{"formula": "Ca4OF6", "sg": "#137", "xc": "SevenNet-0 (machine-learned potential)", "B0 [GPa]": 74}
{"formula": "MnP-type NiGe(001) surface", "case": "11.5-Å-thick slab", "xc": "GGA-PBE", "work function Φ [eV]": 4.36}
{"formula": "ZrMo2", "sg": "#141", "case": "Sc_Zr center, 12.5% Sc doping, -0.8% biaxial strain in the (001) plane", "xc": "r²SCAN", "N(E) within ~0.4 eV of EF [states/eV per atom]": 0.623}
{"formula": "HfTiO4", "sg": "#119", "xc": "PBEsol+U", "average electron effective mass [m_e]": 0.84}
{"formula": "MgCdO2", "sg": "P4/mmm", "xc": "r²SCAN", "Debye temperature ΘD from the average sound velocity [K]": 519.7}
{"formula": "PtPdS4", "sg": "P2/m", "case": "sheet, 1 layer", "xc": "PBE+D3(BJ)", "computed bandgap [eV]": 1.17}
{"formula": "Co2NiSi6", "sg": "Immm", "case": "(001) surface, 22.5 Å film", "xc": "WC", "N(E) within ~0.2 eV of EF [states/eV per atom]": 0.310}
{"formula": "Al12As9SbP2", "sg": "Pm", "xc": "GFN1-xTB (tight binding)", "volume per atom [Å^3/atom]": 21.8}
{"formula": "β-Ag2Te(010) surface", "case": "4.4-Å-thick slab", "xc": "r²SCAN+D4", "EA [eV]": 3.85}
{"formula": "InGa3O6", "sg": "#146", "xc": "GGA-PBE", "heat of formation [eV per atom]": -1.71}
{"formula": "Cs3La3Si2I4", "sg": "Cc", "case": "neutral Si vacancy (site 1 of 2), 24-atom cell, from the pure elements", "xc": "GGA-PBE", "defect formation energy [eV]": 2.10}
{"formula": "BiSb(11-20) surface", "sg": "#160", "case": "11.2-Å-thick slab", "xc": "HSE06@PBE", "remark": "doubtful: the step to a band edge, which was taken from another method's bands, may not hold here", "computed bandgap [eV]": 0.26}
{"formula": "HfZrN2", "sg": "#123", "case": "B_N center (next to 2 Hf and 4 Zr), 1/16 substitution", "xc": "PET-OMat-S (machine-learned potential)", "substitution energy [eV]": 2.22}
{"formula": "Ga2TeSe", "sg": "#186", "case": "two-dimensional (2D) nanosheet, 1-layer slab", "xc": "DFT-LDA", "cleavage energy [J m⁻²]": 0.16}
{"formula": "VSnSe4", "sg": "P2/m", "xc": "rev-vdW-DF2", "heat of formation [eV per atom]": -0.46}
{"formula": "CdZn2Se3(10-10) surface", "sg": "#186", "case": "7.1-Å-thick slab", "xc": "GGA-PBEsol", "nearest-neighbor distance averaged over all atoms [Å]": 2.426, "geometric slab thickness excluding atomic radii [Å]": 5.486, "shortest interatomic distance [Å]": 2.331}
{"formula": "CrTiCN", "sg": "#160", "case": "W_Ti center, 25% W doping, +2% biaxial strain in the (0001) plane", "xc": "GGA-PBEsol", "remark": "not the ground state", "lattice constant a [Å]": 3.019, "c-axis lattice parameter [Å]": 14.08, "mean distance between the dopant and its 6 nearest neighbours [Å]": 2.126, "change in average atomic volume [%]": 0.682}
{"formula": "HfZr2TiO8", "sg": "#3", "case": "As_O center (site 4 of 4), dopant: As, 12.5%", "xc": "GGA-PBEsol", "computed width of the largest electronic gap close to EF [eV]": 1.025, "computed highest occupied to lowest unoccupied eigenvalue gap [eV]": 0.000}
{"formula": "YNbO4", "sg": "P2/c", "case": "(001) surface, 5.3 Å film", "xc": "SCAN", "remark": "doubtful: it includes the strain energy of another functional's geometry", "surface energy per unit area [J m⁻²]": 1.01}
{"formula": "Na4PBr", "sg": "R-3m", "case": "S substituting for Br, 1 in 4", "xc": "DFT-LDA", "remark": "doubtful", "total magnetic moment per cell [μB]": 0.000, "max. atomic spin moment ms [μB]": 0.000}
{"formula": "CoCu", "sg": "#12", "xc": "GGA-PBE", "N(E) within ~0.2 eV of EF [states/eV per atom]": 0.831, "average band velocity magnitude at EF [10⁵ m/s]": 3.084, "spin polarization around the Fermi energy [%]": -59.78, "max. atomic spin moment ms [μB]": 1.653}
{"formula": "WTiO4", "sg": "#119", "xc": "r²SCAN", "N(E) within ~0.2 eV of EF [states/eV per atom]": 0.324}
{"formula": "GeSi2N4", "sg": "P21/m", "case": "(010) surface, 7.5 Å film", "xc": "GGA-PBE", "EA [eV]": 4.87}
{"formula": "Ag", "sg": "Fm-3m", "case": "(001) surface, 12.2 Å film", "xc": "SCC-DFTB (tight binding)", "N(E) within ~0.2 eV of EF [states/eV per atom]": 0.321}